When HfN/AlN (8 ML)/GaN under −2.4% strain with In in plane 4 of the channel is calculated with PBE (remark: planes in order from the GaN), the carrier density per unit area is 31.5 10¹²/cm², the average potential barrier height is 1.50 eV, the minimum buckling height of the nitride planes is 0.61 angstrom, the 2DEG depth is 8.08 angstrom and the intersubband energy separation ΔE is 1.17 eV.
When NbC/(AlN)_9/GaN at ε = −2.4% with In in layer 3 of the channel is calculated with PBEsol (remark: planes in order from the GaN), the carrier density per unit area is 12.1 10¹²/cm², the average potential barrier height is 2.14 eV, the minimum buckling height of the nitride planes is 0.60 angstrom, the 2DEG depth is 5.80 angstrom and the intersubband energy separation ΔE is 1.16 eV.
We ran PBE on MoN on nitride planes Al·Al·Ga·Al·Ga·Al·Ga·Al·Ga·Al·Ga·Al·Ga on GaN at +0% strain, In in channel plane 2 (remark: planes in order from the GaN) and found that its carrier density per unit area is 14.8 10¹²/cm², its average potential barrier height is 0.980 eV, its minimum buckling height of the nitride planes is 0.58 angstrom, its 2DEG depth is 3.78 angstrom and its intersubband energy separation ΔE is 0.816 eV.
We ran LDA on NbN on nitride planes Al·Al·Al·Al·Al·Al·Al·Al·Al·In·Al·Al·Al·Al on GaN at −1.5% strain, In in channel plane 3 (remark: planes in order from the GaN) and found that its carrier density per unit area is 19.3 10¹²/cm², its minimum buckling height of the nitride planes is 0.56 angstrom, its 2DEG depth is 5.56 angstrom and its intersubband energy separation ΔE is 1.10 eV.
We ran PBE on TiN on nitride planes Al·Al·Ga·Al·Ga·Al·Ga·Al·Ga·Al on GaN at −2% strain, Al in channel plane 6 (remark: planes in order from the GaN) and found that its carrier density per unit area is 1.42 10¹²/cm², its average potential barrier height is 1.34 eV, its minimum buckling height of the nitride planes is 0.61 angstrom, its 2DEG depth is 21.4 angstrom and its intersubband energy separation ΔE is 0.331 eV.
When TiC on nitride planes Al·Al·Al·Al·Al·Al·Al·Al·Al·Al on GaN at −2.4% strain, In in channel plane 2 is calculated with LDA (remark: planes in order from the GaN), the carrier density per unit area is 6.69 10¹²/cm², the average potential barrier height is 2.52 eV, the minimum buckling height of the nitride planes is 0.59 angstrom, the 2DEG depth is 3.53 angstrom and the intersubband energy separation ΔE is 1.06 eV.